DFT (r2SCAN) predicts that V$_{3}$Al$_{2}$C (P4$_{1}$32, No. 213) has a ρ(300 K) for 8 nm × 8 nm wire (r2SCAN, SOC-corrected where applicable) of 127.9 μΩ cm, a Drude transport lifetime τ$_{tr}$ at T = 300 K of 12.4 fs, a r2SCAN Ziman electron-phonon resistivity at 77 K, SOC-corrected where applicable of 7.32 μΩ cm, an unscreened plasma frequency ω$_{p}$ from the r²SCAN functional of 2.02 eV, a temperature coefficient of the phonon-limited resistivity at 300 K (r2SCAN, with any spin-orbit correction) of 0.419 % per K and a maximum-to-minimum directional resistivity ratio from r2SCAN with any spin-orbit coupling correction of 1.00.

DFT (r2SCAN) gives La$_{3}$Ni$_{2}$Si$_{2}$N$_{3}$ (I4/mmm, No. 139) a ρ(300 K) for 8 nm × 8 nm wire (r2SCAN, SOC-corrected where applicable) of 35.6 μΩ cm, a τ$_{Drude}$ (300 K, r2SCAN, SOC-corrected where applicable) of 13.7 fs, an electron-phonon resistivity at 77 K in the Ziman approximation of 2.72 μΩ cm, a plasma frequency (r2SCAN, with any SOC correction) of 3.63 eV, a temperature coefficient of the phonon-limited resistivity at 300 K (r2SCAN, with any spin-orbit correction) of 0.410 % per K and a maximum-to-minimum directional resistivity ratio from r2SCAN with any spin-orbit coupling correction of 6.03.

DFT (r2SCAN) gives Nb$_{2}$CuSi$_{2}$ (Immm, No. 71) a ρ(300 K) for 8 nm × 8 nm wire (r2SCAN, SOC-corrected where applicable) of 32.0 μΩ cm, a τ$_{Drude}$ (300 K, r2SCAN, SOC-corrected where applicable) of 11.4 fs, a r2SCAN Ziman electron-phonon resistivity at 77 K, SOC-corrected where applicable of 2.87 μΩ cm, a plasma frequency (r2SCAN, with any SOC correction) of 4.28 eV, a temperature coefficient of the phonon-limited resistivity at 300 K (r2SCAN, with any spin-orbit correction) of 0.385 % per K and a ρ$_{max}$/ρ$_{min}$ over crystal directions of 1.57.

DFT (r2SCAN) predicts that Nb5B6 (Cmmm) has a ρ(300 K) for 8 nm × 8 nm wire (r2SCAN, SOC-corrected where applicable) of 24.3 μΩ cm, a τ$_{Drude}$ (300 K, r2SCAN, SOC-corrected where applicable) of 15.5 fs, a r2SCAN Ziman electron-phonon resistivity at 77 K, SOC-corrected where applicable of 0.81 μΩ cm, a plasma frequency (r2SCAN, with any SOC correction) of 5.04 eV, a temperature coefficient of the phonon-limited resistivity at 300 K (r2SCAN, with any spin-orbit correction) of 0.459 % per K and a maximum-to-minimum directional resistivity ratio from r2SCAN with any spin-orbit coupling correction of 1.27.

DFT (r2SCAN) gives Tc2Al (I4/mmm) a ρ(300 K) for 8 nm × 8 nm wire (r2SCAN, SOC-corrected where applicable) of 25.2 μΩ cm, a τ$_{Drude}$ (300 K, r2SCAN, SOC-corrected where applicable) of 14.0 fs, a r2SCAN Ziman electron-phonon resistivity at 77 K, SOC-corrected where applicable of 1.53 μΩ cm, an unscreened plasma frequency ω$_{p}$ from the r²SCAN functional of 4.96 eV, a temperature coefficient of the phonon-limited resistivity at 300 K (r2SCAN, with any spin-orbit correction) of 0.389 % per K and a maximum-to-minimum directional resistivity ratio from r2SCAN with any spin-orbit coupling correction of 1.71.

DFT (r2SCAN) gives V$_{5}$B$_{6}$ (Cmmm, No. 65) a ρ(300 K) for 8 nm × 8 nm wire (r2SCAN, SOC-corrected where applicable) of 21.4 μΩ cm, a τ$_{Drude}$ (300 K, r2SCAN, SOC-corrected where applicable) of 22.0 fs, a r2SCAN Ziman electron-phonon resistivity at 77 K, SOC-corrected where applicable of 0.45 μΩ cm, a plasma frequency (r2SCAN, with any SOC correction) of 4.20 eV, a temperature coefficient of the phonon-limited resistivity at 300 K (r2SCAN, with any spin-orbit correction) of 0.493 % per K and a ρ$_{max}$/ρ$_{min}$ over crystal directions of 1.47.

DFT (r2SCAN) predicts that Ti2InN (P63/mmc) has a ρ(300 K) for 8 nm × 8 nm wire (r2SCAN, SOC-corrected where applicable) of 54.0 μΩ cm, a τ$_{Drude}$ (300 K, r2SCAN, SOC-corrected where applicable) of 12.6 fs, a r2SCAN Ziman electron-phonon resistivity at 77 K, SOC-corrected where applicable of 2.90 μΩ cm, a plasma frequency (r2SCAN, with any SOC correction) of 3.40 eV, a temperature coefficient of the phonon-limited resistivity at 300 K (r2SCAN, with any spin-orbit correction) of 0.424 % per K and a ρ$_{max}$/ρ$_{min}$ over crystal directions of 1.09.

DFT (r2SCAN) predicts that Nb$_{5}$N$_{6}$ (P6$_{3}$/mcm, No. 193) has a ρ(300 K) for 8 nm × 8 nm wire (r2SCAN, SOC-corrected where applicable) of 154.5 μΩ cm, a Drude transport lifetime τ$_{tr}$ at T = 300 K of 3.92 fs, a r2SCAN Ziman electron-phonon resistivity at 77 K, SOC-corrected where applicable of 17.59 μΩ cm, an unscreened plasma frequency ω$_{p}$ from the r²SCAN functional of 2.82 eV, a temperature coefficient of the phonon-limited resistivity at 300 K (r2SCAN, with any spin-orbit correction) of 0.416 % per K and a maximum-to-minimum directional resistivity ratio from r2SCAN with any spin-orbit coupling correction of 1.16.